With r2SCAN meta-GGA, we obtain for Te on P's site next to interstitial H in zinc-blende GaP in F-43m (charge 0) (remark: such values missed their lab check, which had only other elements; one k-point can split like atoms by about 0.3 eV) a ΔEB(Ga 2p) w.r.t. perfect bulk (initial-state approx., 1 atom, 0.7 Å from defect center) of -0.71 eV, a P 2p core-electron binding energy shift ΔCEBE referenced to defect-free bulk (initial-state model, mean of 3 atoms at a distance of 2.4 Å from the defect centre) of -0.17 eV, a Ga 2p core-electron binding energy shift ΔCEBE referenced to defect-free bulk (initial-state model, mean of 3 atoms at a distance of 3.8 Å from the defect centre) of -0.13 eV, a Ga 2p core-electron binding energy shift ΔCEBE referenced to defect-free bulk (initial-state model, mean of 3 atoms at a distance of 4.1 Å from the defect centre) of 0.20 eV, a P 2p core-electron binding energy shift ΔCEBE referenced to defect-free bulk (initial-state model, mean of 3 atoms at a distance of 4.4 Å from the defect centre) of -0.09 eV and a ΔEB(P 2p) w.r.t. perfect bulk (initial-state approx., 1 atom, 4.6 Å from defect center) of 0.07 eV. Calculations on Y on Bi's site in Aurivillius-phase SrBi2Ta2O9 in Cmc21 with r2SCAN with HSE06 band edges (remark: the carriers may be the host's own; a charge may not be stable) yield a highest stable defect charge state of 4 e. With ωB97X-D3(BJ), we obtain for gaseous Fe(CO)3(thf)⁻ (doublet, anion of: tricarbonyl(tetrahydrofuran)iron) a Fe(center)–C(ligand) distance of 1.771 angstrom, a Fe(center)–O(ligand) distance of 2.176 angstrom, a smallest C–Fe–C valence angle of 99 deg, a maximum C-Fe-C angle of 120 deg, a smallest C–Fe–O bond angle of 109 deg and a maximum C-Fe-O angle of 113 deg. With binary-encounter-Bethe (BEB) theory on G0W0 levels//ωB97X-D3(BJ), we obtain for gaseous PdCl2(cod) (name: dichloro(1,5-cyclooctadiene)palladium) (remark: not checked against measurements) a peak total electron-impact ionisation cross-section of 34.1 Å² and an electron energy at the ionization cross section maximum of 72 eV. Calculations on a Zn atom (bonded to 3 O at 1.81 to 2.04 Å) in amorphous Ga-Zn mixed oxide with a molar Ga-to-Zn ratio of 1:5 (defect-free quenched configuration #7) with LAK on r2SCAN geometries (remark: such values missed their lab check; a learned potential made the glass) yield a ⁶⁷Zn quadrupolar coupling constant C_Q of 48.8 MHz. Calculations on antipolar orthorhombic Pbca ZrO2 with cation fractions of 3.12% aluminum and 3.12% vanadium (stress-free, Zr30AlVO64 SQS supercell, one configuration) with r2SCAN+rVV10 (remark: not checked against measurements) yield a shortest pseudocubic lattice parameter of 5.013 angstrom, a bpc (apc ≤ bpc ≤ cpc) of 5.066 angstrom and a largest of the three pseudocubic cell lengths of 5.232 angstrom. With DFT (PBEsol), we obtain for the band of the less bonded S-H stretch of hydrogen-bonded SH2 bonded to Zn (one mode per cell) on zinc-blende ZnS(110) slab bearing two intact H2S, one SH and one H for every three surface Zn atoms (supercell cross-section 1.2 nm²) (remark: not checked against measurements) an infrared intensity I⊥ (per cell, field perpendicular to the surface plane) of 2.8 km/mol. Calculations on the reaction IrF6* → IrF5* + F* on Ir(111) precovered with 5.8 CO per nm² (1.03 nm² cell) with RPBE//rev-vdW-DF2 yield a transition-state energy relative to the adsorbed reactant of 0.13 eV and a transition-state energy referenced to the vapour-phase reactant of -0.11 eV. Calculations on the homogeneous gas-phase protolytic reaction between GeH4 and PH3 producing GeH3PH2 and H2 with PBE0-D3(BJ)//ωB97X-D3(BJ) yield an enthalpy change from reactants to products at 298 K of -11.4 kJ/mol. With RPBE on rescaled r2SCAN geometries, we obtain for an additional F atom in a-TaN (average over simulation cells, zero-point energy not included) (remark: not checked against measurements; a most stable site has a host atom moved to another place, and a lower one may have been missed; an unconverged hop may be higher; leaves out a cell with no converged saddle; for H in metallic glasses such barriers are mostly above the measured ones; a learned potential made the glass) an activation energy of the diffusion coefficient of 2.92 eV. With r2SCAN on r2SCAN+rVV10 geometries, we obtain for the reaction Si-O + NH3 → Si-NH2 + H-O of one molecule with one Si-O bond in amorphous phase of Hf2Si2O5N2 (at one 1.61 Å bond picked for a low product, with the attacked Si bonded to 3 O and 1 N, and the leaving O to 1 Si and 1 Hf at an angle of 97° to the bond) (remark: barely checked against measurements; a learned potential made the glass; other bonds change too; probably about 0.2 eV too low, to judge by coupled cluster on molecules; the search is unsure in glasses with a metal; the highest of 2 saddles; includes the molecule's move from another atom, where it may react more easily) a ΔE‡ relative to the molecule's lowest minimum beside the bond of 1.42 eV. Calculations on low-density a-InGaZnO4 (4.75 g/cm³) with interstitial H (number of atoms: 168, sample index: 3) with r2SCAN + transition-state theory (remark: a learned potential made the glass; not checked against measurements) yield a proton-to-deuteron diffusion coefficient ratio at 100 °C of 1.7, a proton-to-deuteron diffusion coefficient ratio at 200 °C of 1.5, a proton-to-deuteron diffusion coefficient ratio at 300 °C of 1.5 and a proton-to-deuteron diffusion coefficient ratio at 400 °C of 1.5. With transition-state theory on r2SCAN+rVV10, we obtain for a lone Mn adatom on 1.5% biaxially compressed Cu(111) (remark: not checked against measurements; only a scale, as the barrier is under 3 kT) a hop frequency per pathway in the easiest direction at 25 °C of 5.8e+11 s⁻¹, a hop frequency per pathway in the easiest direction at 100 °C of 7.1e+11 s⁻¹, a hop frequency per pathway in the easiest direction at 250 °C of 9e+11 s⁻¹ and a hop frequency per pathway in the easiest direction at 400 °C of 1e+12 s⁻¹. With DFT (PBEsol), we obtain for the band of the O-H stretch of weakly hydrogen-bonded OH bonded to Hf (one mode per cell) at the reacting site after the step O-Hf(C5H5)(NMe2)(OH)* + H2O → O-Hf(C5H5)(OH)2* + HNMe2 (earlier: HfCp(NMe2)3 binds at O-H and loses NMe2 as HNMe2, then H2O replaces the grafted group's NMe2 with OH, releasing HNMe2) on α-cristobalite SiO2(101) with 4.9 single silanols per nm² (1.6 nm² cell) (remark: the product may have lower forms) an average length of the stretching bonds of 0.984 angstrom. Calculations on a complex of an interstitial H atom and Ti substituting for Al in AlN (charge +1, spin 1/2, about Cs symmetry, nucleus: N with 1 H at 1.03 Å, 3 Al at 1.96 to 1.98 Å and 1 Ti at 2.14 Å, 2.14 Å from the atom with the most spin) with DD-PBE0 on HSE06 geometries (remark: this charge is never the stable one) yield an a_iso(¹⁴N) of -2.81 MHz, a dipolar hyperfine coupling T of ¹⁴N (A∥ = A_iso + 2T) of 1.01 MHz, a CQ(¹⁴N) of 2.29 MHz and a N↑ − N↓ in the atom's Voronoi cell of 0.030 electrons. Calculations on the ligand transfer F* + SiH4 → H* + SiH3F, which hands H to a top Hf atom (originally bonded to 5 F and 3 O) on fluorinated (-111) facet of m-HfO2 carrying 18.3 F per square nanometre (1.31 nm^2 surface supercell) with r2SCAN+rVV10 (remark: the starting site has a lower form; the surface is metastable, as it has a lower form) yield a r(H-Hf) at the TS, bond formed of 1.92 angstrom, a r(Si-F) at the TS, bond formed of 1.84 angstrom, a r(Si-H) at the TS, bond broken of 1.68 angstrom, a r(F-Hf) at the TS, bond broken of 2.11 angstrom and a lower bound on the imaginary-mode wavenumber of the transition state of 207 cm⁻¹. Calculations on a bilayer of GaSe-type Ga2SeTe (Se-Ga-Ga-Te from the bottom) sliding from AbbA BccB to AbbA CaaC stacking (anion positions in capital letters, lowest atomic plane first) with DFT-LDA (remark: not checked against measurements) yield a peak interlayer shear stress (out of AbbA BccB stacking) of 382 MPa. Calculations on a complex of an interstitial H atom and Ta substituting for Zr in baddeleyite (ZrO2) (charge +1, spin 1/2, about C1 symmetry, nucleus: Zr with 7 O at 2.05 to 2.25 Å, 3.4 Å from the atom with the most spin) with HSE06 hybrid DFT (remark: hardly checked against measurements for such a metal; this charge is never the stable one; the isotropic part lacks core polarization) yield a Zr-91 spin-dipolar hyperfine constant A_dip (A∥ = A_iso + 2A_dip) of 0.56 MHz. With PBEsol ΔSCF on HSE06 geometries, we obtain for a C atom (bonded to 1 C at 1.52 Å and 3 Si at 1.97 to 1.98 Å; 1.6 Å from the defect's centre; 3.2 Å into the 4H-SiC from the interface at the C face (000-1) of 4H-SiC) at a Si vacancy (charge +2; 3.8 Å into the 4H-SiC from the interface at the C face (000-1) of 4H-SiC) in a stack of SiO2 on the basal planes of 4H-SiC (remark: atoms' shifts narrowly missed their lab check; one small model of the interface; atoms move off their sites) a C 1s core-level shift relative to the mean binding energy inside defect-free 4H-SiC of 1.77 eV, a C 1s initial-state shift with respect to the average binding energy in the interior of the 4H-SiC without the defect of 2.00 eV and a core-hole screening component of the carbon 1s XPS shift from the mean peak position inside the 4H-SiC without the defect of -0.23 eV. With r2SCAN meta-GGA, we obtain for a Zn atom (bonded to 4 O; 3.93 Å from the defect) at an O vacancy (charge 0; the missing O was bonded to 2 In and 2 Ga; nearest metals In at 1.9 Å, Ga at 2.1 Å, Ga at 2.2 Å, In at 2.4 Å and Zn at 2.9 Å) in a-InGaZnO (In:Ga:Zn = 2:1:2) (remark: such values missed their lab check; a learned potential made the glass; it may ionize in a larger cell; the sign means little, as η is near 1) a ⁶⁷Zn quadrupolar coupling constant C_Q of 21.9 MHz and an electric-field-gradient (EFG) asymmetry η of 0.91. With optB88-vdW//rev-vdW-DF2, we obtain for the elementary step Rh(CH2CHCH2)(CO)2* + O* → Rh(CH2CHCH)(CO)2* + OH* on Rh(100) (remark: this method puts whole depositions too far uphill) a surface reaction energy ΔE, each adsorbate in its own cell of -0.30 eV. With G0W0@ωB97X-D3(BJ)//ωB97X-D3(BJ), we obtain for gaseous ZnEt(NiPr2) (name: (diisopropylamido)(ethyl)zinc) (remark: not checked against measurements) an electron binding energy of occupied level 2, numbered downward from the highest with degenerate levels taken together of 9.4 eV, an electron binding energy of occupied level 3, numbered downward from the highest with degenerate levels taken together of 10.9 eV, an electron binding energy of occupied level 4, numbered downward from the highest with degenerate levels taken together of 11.6 eV, an electron binding energy of occupied level 5, numbered downward from the highest with degenerate levels taken together of 12.1 eV, an electron binding energy of occupied level 6, numbered downward from the highest with degenerate levels taken together of 12.4 eV and an electron binding energy of occupied level 7, numbered downward from the highest with degenerate levels taken together of 12.5 eV. Calculations on bond scission in SiHI2* yielding SiI2* + H* on Si-terminated Mo3Si(110) after adsorption of an additional 11.8 Si atoms nm⁻² (cell cross-section 1.35 nm^2) with rev-vdW-DF2 (remark: this method missed its lab check on clean surfaces' barriers; the surface itself rearranges; an adsorbed state may be short-lived) yield an ETS − E(separately adsorbed products) of 0.99 eV. Calculations on Al(CH3)2Cl* → Al(CH3)2* + Cl* on Al-terminated RuAl(100) with 5.6 Cl nm⁻² preadsorbed (cell cross-section 1.07 nm^2) with harmonic transition-state theory on r2SCAN+rVV10//rev-vdW-DF2 (remark: the same calculation in rev-vdW-DF2 missed its lab check on clean surfaces' barriers; the search may have missed a lower arrangement of the layer; only an estimate, as no saddle converged; may be too fast, as any rise to the separated fragments isn't counted) yield a log10(k1/s⁻¹), forward step, T = 200 °C of -0.5, a log10(k1/s⁻¹), forward step, T = 300 °C of 1.8 and a log10(k1/s⁻¹), forward step, T = 400 °C of 3.5.